Calculated properties

GGA-PBE predicts that Sn4S5Se3 [R3m] ((0001)-plane biaxial strain: +1.6%) (remark: doubtful) has a hole effective mass (harmonic mean over directions) of 0.741 mₑ.
revPBE+D3(BJ) gives HgZn2SeTe2 [I-4m2] (remark: doubtful: the gap is so narrow that the bands may be inverted) a hole effective mass (harmonic mean over directions) of 0.080 mₑ.
r²SCAN gives Nb2AlLaO8 [Cm] (remark: doubtful) a hole effective mass (harmonic mean over directions) of 2.367 mₑ.
GGA-PBEsol gives aluminum nitride [P63/mmc] a hole effective mass (harmonic mean over directions) of 0.680 mₑ.
GGA-PBEsol gives Ge2SiN4 [Pm] (remark: doubtful) a hole effective mass (harmonic mean over directions) of 5.491 mₑ.
mBJ predicts that Hf2CaBaO6 [P4/mmm] (using the BaSrHf2O6 cell parameters) (remark: doubtful) has a hole effective mass (harmonic mean over directions) of 1.528 mₑ.
rev-vdW-DF2 predicts that MoWSe4 [Pmma] has a hole effective mass (harmonic mean over directions) of 0.977 mₑ.
GGA-PBE predicts that ScPb2NbO6 [Pmm2] (remark: doubtful) has a hole effective mass (harmonic mean over directions) of 0.584 mₑ.
AM05 predicts that a sheet of LiSbBr4 (remark: doubtful) has a hole effective mass (harmonic mean over directions) of 1.106 mₑ.
GGA-PBE predicts that Ta2PbLi2O7 [I4/mmm] has a hole effective mass (harmonic mean over directions) of 0.973 mₑ.
GGA-PBEsol gives KSbF6 [P42/mcm] (remark: doubtful) a hole effective mass (harmonic mean over directions) of 6.364 mₑ.
r²SCAN predicts that Ge2Ga2O5 [P-3m1] has a hole effective mass (harmonic mean over directions) of 1.117 mₑ.
GGA-PBE predicts that Ga3PAs2 [Cm] (-1.2% uniaxial strain along [001]) has a hole effective mass (harmonic mean over directions) of 0.119 mₑ, an E_strain of 1.042 meV per atom and a longitudinal stress in uniaxial tension (+) or compression (−) of -1.149 GPa.
PBE+D3 gives Zn6SeTe5 [Cm] a hole effective mass (harmonic mean over directions) of 0.199 mₑ.
SCAN gives sulfur [P3221] (under an applied pressure of 3 GPa) a hole effective mass (harmonic mean over directions) of 0.535 mₑ.
GGA-PBEsol predicts that Ge2SnN4 [R3m] (remark: doubtful) has a hole effective mass (harmonic mean over directions) of 1.135 mₑ.
r²SCAN predicts that InSc2YN4 [P4/mmm] has a hole effective mass (harmonic mean over directions) of 0.392 mₑ.
GGA-PBE predicts that chalcopyrite AgGaSe2 [I-42d] (remark: doubtful: the gap is so narrow that the bands may be inverted) has a hole effective mass (harmonic mean over directions) of 0.086 mₑ.
r²SCAN gives ZrPbO2Se [P4/mmm] (under an applied pressure of 20 GPa) (remark: doubtful: the cells may differ in a second way, such as a distortion that only some of them made, so their differences needn't come from the stated change) a hole effective mass (harmonic mean over directions) of 0.130 mₑ.
GGA-PBE predicts that AlGaN2 [P3m1] ((0001) in-plane biaxial strain of -3%, no out-of-plane cell relaxation) has a hole effective mass (harmonic mean over directions) of 0.685 mₑ, an E_strain of 31.65 meV per atom and an avg. in-plane stress (+ = tension) of -15.94 GPa.
r²SCAN gives BVO4 [I-4] (under an applied pressure of 6 GPa) (remark: doubtful) a hole effective mass (harmonic mean over directions) of 2.531 mₑ.
GGA-PBE predicts that SnGeSi4N8 [Pm] (+3% biaxial strain in the (001) plane, other dimensions held) has a hole effective mass (harmonic mean over directions) of 1.218 mₑ and an avg. in-plane stress (+ = tension) of 11.86 GPa.
GGA-PBEsol gives Hf2GeO6 [Immm] (remark: doubtful) a hole effective mass (harmonic mean over directions) of 1.010 mₑ.
GGA-PBE gives Al2YLaO6 [P-3m1] (using the LaScAl2O6 cell parameters) a hole effective mass (harmonic mean over directions) of 1.730 mₑ.
GGA-PBEsol predicts that Sn2GeSiO8 [C2] ((001)-plane biaxial strain: -1.5%) (remark: doubtful) has a hole effective mass (harmonic mean over directions) of 6.155 mₑ.
r²SCAN predicts that AlSc2N3 [Immm] ((001) in-plane biaxial strain of +1%, no out-of-plane cell relaxation) has a hole effective mass (harmonic mean over directions) of 0.418 mₑ, an E_strain of 3.601 meV per atom and an avg. in-plane stress (+ = tension) of 5.411 GPa.
r²SCAN gives lanthanum yttrium oxide [P3m1] ((10-10) in-plane biaxial strain of +4.5%, no out-of-plane cell relaxation) (remark: doubtful) a hole effective mass (harmonic mean over directions) of 1.339 mₑ.
GGA-PBE gives NbNaS2 [P63/mmc] ((10-10)-plane biaxial strain: -3%) a hole effective mass (harmonic mean over directions) of 0.617 mₑ, an E_strain of 18.58 meV per atom and an avg. in-plane stress (+ = tension) of -5.502 GPa.
GGA-PBE predicts that tin dioxide [P3121] (remark: doubtful) has a hole effective mass (harmonic mean over directions) of 7.085 mₑ.
DFT-LDA predicts that GeSiO4 [Cmmm] (+2% biaxial strain in the (001) plane, other dimensions held) has a hole effective mass (harmonic mean over directions) of 1.293 mₑ, an E_strain of 11.39 meV per atom and an avg. in-plane stress (+ = tension) of 10.08 GPa.
LAK predicts that GaInAl2O6 [R3] (remark: doubtful) has a hole effective mass (harmonic mean over directions) of 1.996 mₑ.
DFT-LDA predicts that YLiPCl [R3m] has a hole effective mass (harmonic mean over directions) of 1.587 mₑ.